Calculated properties

Ti2NbN3 [P-3m1] (under uniaxial strain of +0.75% in the [0001] direction) was studied in BLYP, where its density of states N(E) averaged over approximately E_F ± 0.2 eV equals 0.495 states/eV per atom, its strain-induced change in total energy equals 0.579 meV per atom and its applied uniaxial stress (σ > 0 for tension) equals 2.383 GPa.
Within AM05, Ti2V2Si3Pd [Pm] (under uniaxial strain of -1% in the [001] direction) is found to have a density of states N(E) averaged over approximately E_F ± 0.2 eV of 0.751 states/eV per atom.
Within vdW-DF-cx, ordered Sn0.5Ge0.5Se2 [P2/m] (+1.5% (100) biaxial strain) (remark: doubtful) is found to have a density of states N(E) averaged over approximately E_F ± 0.2 eV of 0.191 states/eV per atom.
Within PBEsol, ordered W0.375Mo0.625 [C2] is found to have a density of states N(E) averaged over approximately E_F ± 0.2 eV of 0.568 states/eV per atom.
Within PBE, Li2Sn2C3 [R3m] is found to have a density of states N(E) averaged over approximately E_F ± 0.2 eV of 0.328 states/eV per atom.
Within optB88-vdW, LiAg2 [P-3m1] is found to have a density of states N(E) averaged over approximately E_F ± 0.2 eV of 0.295 states/eV per atom, a mean Fermi velocity ⟨v_F⟩ of 11.30 10⁵ m/s, a G_VRH of 21.05 GPa, a Hill Young's modulus E_H of 56.57 GPa, an elastic tensor component C11 of 107.7 GPa and an elastic tensor component C12 of 53.17 GPa.
Within TPSS, MnP-type zirconium monotelluride is found to have a density of states N(E) averaged over approximately E_F ± 0.2 eV of 0.401 states/eV per atom.
Within LDA+SOC, tantalum nitride [P63/mmc] is found to have a density of states N(E) averaged over approximately E_F ± 0.2 eV of 0.172 states/eV per atom.
Within WC, MnFe2Co [Pmmm] (-1.5% uniaxial strain along [100]) is found to have a density of states N(E) averaged over approximately E_F ± 0.2 eV of 0.936 states/eV per atom, a mean Fermi velocity ⟨v_F⟩ of 2.619 10⁵ m/s, a spin polarization around the Fermi energy of 55.67 % and a largest atomic spin magnetic moment of 2.513 μ_B.
Within PBE, MnP-type nickel monosilicide [Pnma] (under 2.5 GPa pressure) is found to have a density of states N(E) averaged over approximately E_F ± 0.2 eV of 0.280 states/eV per atom.
Within PBEsol, hexagonal molybdenum phosphide (under 10 GPa pressure) is found to have a density of states N(E) averaged over approximately E_F ± 0.2 eV of 0.361 states/eV per atom and a mean Fermi velocity ⟨v_F⟩ of 6.616 10⁵ m/s.
Ru7Co [Pmmm] (+2.4% (001) biaxial strain) was studied in PBEsol, where its density of states N(E) averaged over approximately E_F ± 0.2 eV equals 1.244 states/eV per atom, its spin polarization around the Fermi energy equals -7.93 % and its largest atomic spin magnetic moment equals 1.441 μ_B.
Within PBEsol, HfV [P-6m2] (under 20 GPa pressure) is found to have a density of states N(E) averaged over approximately E_F ± 0.2 eV of 1.708 states/eV per atom, a mean Fermi velocity ⟨v_F⟩ of 2.335 10⁵ m/s and a largest atomic spin magnetic moment of 0.000 μ_B.
gray tin (tin) was studied in LDA, where its density of states N(E) averaged over approximately E_F ± 0.2 eV equals 0.029 states/eV per atom, its G_VRH equals 27.53 GPa, its Hill Young's modulus E_H equals 68.77 GPa, its elastic tensor component C11 equals 72.20 GPa, its elastic tensor component C12 equals 32.48 GPa and its elastic tensor component C44 equals 34.25 GPa. Experimentally, it has a C11 of 69 GPa (semiconducting form), a C12 of 29 GPa (diamond) and a C44 of 36.2 GPa (gray tin, 300 K). Experimentally, Sn (I41/amd) has a shear modulus of 20 GPa and a Young's modulus of 45 GPa (293 K).
Within PBEsol, Mn2AlNbS6 [R3] is found to have a density of states N(E) averaged over approximately E_F ± 0.2 eV of 0.339 states/eV per atom, a spin polarization around the Fermi energy of -76.07 % and a largest atomic spin magnetic moment of 3.748 μ_B.
ordered Ta0.5Nb0.5P [Pmm2] was studied in LDA, where its density of states N(E) averaged over approximately E_F ± 0.2 eV equals 0.213 states/eV per atom.
Within PBEsol, W5Co3Pt2 [P4/mmm] (with the lattice vectors of Fe5Co3Pt2) is found to have a density of states N(E) averaged over approximately E_F ± 0.2 eV of 1.127 states/eV per atom.
Pb5Bi [R32] was studied in PBE, where its density of states N(E) averaged over approximately E_F ± 0.2 eV equals 0.528 states/eV per atom.
VWO5 [Amm2] was studied in PBE, where its density of states N(E) averaged over approximately E_F ± 0.2 eV equals 0.315 states/eV per atom, its spin polarization around the Fermi energy equals 75.39 % and its largest atomic spin magnetic moment equals 0.662 μ_B.
Within r2SCAN, Ta2CN [C2/m] is found to have a density of states N(E) averaged over approximately E_F ± 0.2 eV of 0.289 states/eV per atom.
Within PBE, Sr2Ag2AsSb [P-6m2] (remark: doubtful) is found to have a density of states N(E) averaged over approximately E_F ± 0.2 eV of 0.027 states/eV per atom.
Within PBE, NbTi3Si3Ge [Pm] (under uniaxial strain of +2% in the [100] direction) is found to have a density of states N(E) averaged over approximately E_F ± 0.2 eV of 0.599 states/eV per atom.
Li4AsI [I4/mmm] was studied in WC, where its density of states N(E) averaged over approximately E_F ± 0.2 eV equals 0.105 states/eV per atom.
Within r2SCAN, hcp copper (+2.4% (11-20) biaxial strain) is found to have a density of states N(E) averaged over approximately E_F ± 0.2 eV of 0.312 states/eV per atom, a mean Fermi velocity ⟨v_F⟩ of 10.12 10⁵ m/s and an avg. in-plane stress (+ = tension) of 5.456 GPa.